Computed values

* (100) NbMo4 surface [I4/m], 7.1 Å film: SCAN+rVV10 electronic DOS in a window of about ±0.2 eV centered on the Fermi energy 0.991 states/eV per atom
* Mg2VI6 [C2/m], sheet, 1 layer: MACE-MPA-0+D3(BJ) (machine-learned potential) formation energy per atom -1.12 eV per atom